Simulation summary

PdZnZr6 (I4/mmm, tetragonal) was studied in r2SCAN, where its density equals 7.14 g/cm³, its energy above competing phases equals 31 meV/atom, its cohesive energy equals 5.20 eV/atom and its states at Fermi level equals 0.59 per eV per atom. Within r2SCAN, ordered Sc0.125Ga0.875N (Cm, monoclinic) is found to have a density of 5.70 g/cm³, an energy above competing phases of 71 meV/atom and a cohesive energy of 4.66 eV/atom. Within r2SCAN, Sc2InN (P63/mmc) is found to have a density of 5.30 g/cm³, an energy above competing phases of 40 meV/atom, a cohesive energy of 5.14 eV/atom and a states at Fermi level of 0.54 per eV per atom. Within r2SCAN+rVV10, GeSiTe3 (P-31m, trigonal) is found to have a density of 5.54 g/cm³, an energy above competing phases of 10 meV/atom, a cohesive energy of 3.34 eV/atom and a states at Fermi level of 0.46 per eV per atom. NOTi2 (P4/mmm, tetragonal) was studied in r2SCAN, where its density equals 5.44 g/cm³, its energy above competing phases equals 129 meV/atom and its states at Fermi level equals 0.54 per eV per atom. Ba4Cu6Nd2O13 (Fmmm, orthorhombic) was studied in r2SCAN, where its density equals 6.56 g/cm³ and its energy above competing phases equals 3 meV/atom. AgCuHgS4Si (I-4, tetragonal) was studied in r2SCAN, where its density equals 5.30 g/cm³, its energy above competing phases equals 7 meV/atom and its cohesive energy equals 3.42 eV/atom. Within r2SCAN+rVV10, LiTe2V (C2/m, monoclinic) is found to have a density of 5.65 g/cm³, an energy above competing phases of 23 meV/atom, a cohesive energy of 3.67 eV/atom and a states at Fermi level of 0.31 per eV per atom. Within r2SCAN+U, BiMn2O6P (Pnma, orthorhombic) is found to have a density of 5.60 g/cm³ and an energy above competing phases of -13 meV/atom. In experiments on AsNi (P63/mmc), the density is 7.78 g/cm³ (nickeline, from specific gravity). niccolite (AsNi) was studied in r2SCAN, where its density equals 7.87 g/cm³, its energy above competing phases equals 8 meV/atom, its cohesive energy equals 4.05 eV/atom and its states at Fermi level equals 0.46 per eV per atom. Cu2MgS3SeSi (Pmn21, orthorhombic) was studied in r2SCAN, where its density equals 3.80 g/cm³, its energy above competing phases equals 12 meV/atom and its cohesive energy equals 3.98 eV/atom. Within revTPSS, Al2Pd (Fm-3m, cubic) is found to have a density of 5.21 g/cm³ and a states at Fermi level of 0.38 per eV per atom. Within r2SCAN, F6HfSn (Fm-3m, cubic) is found to have a density of 4.00 g/cm³, an energy above competing phases of 75 meV/atom and a cohesive energy of 5.24 eV/atom. O4Sn2Ti (Pbam, orthorhombic) (NM calculation) was studied in r2SCAN+rVV10, where its density equals 5.50 g/cm³ and its cohesive energy equals 5.58 eV/atom. Within r2SCAN, Fe7Ni2 (P-3m1, trigonal) is found to have a density of 8.08 g/cm³, an energy above competing phases of 24 meV/atom, a cohesive energy of 4.70 eV/atom and a states at Fermi level of 0.58 per eV per atom. double perovskite O6OsSr2Y was studied in r2SCAN, where its density equals 6.63 g/cm³, its energy above competing phases equals -56 meV/atom and its cohesive energy equals 6.04 eV/atom.